DFT results

Crystal  System  Theory  Remark  Effective correlation energy U (negative for negative-U behavior), charge state 0 [eV]
interstitial H near the interface of nitrided SiO2 on Si0.75Ge0.25(110) strained to Si  depth 9.5 Å in Si0.75Ge0.25 (interface 1), 2-fold Si coordination for q = +1, 1-fold for q = -1  DFT-r2SCAN  one site in one model; the same calculation in HSE06 missed its lab check  -0.27